Calculated properties

GGA-PBE run on (11-20)-oriented ordered PbS0.5Se0.5 surface (No. 166), 4.3 Å thin film finished: electron affinity = 3.15 eV